## Σ83 (119)[1-10] symmetric tilt grain boundary in fluorite NiSi2
r²SCAN + Landauer transport results
remark: this method missed its lab check on pure metals' clean boundaries; may not be converged
specific resistance: 4.30 fΩ m²
average reflection probability R: 68.9 %
G/A (Landauer): 0.1604 ×10¹⁵ S/m²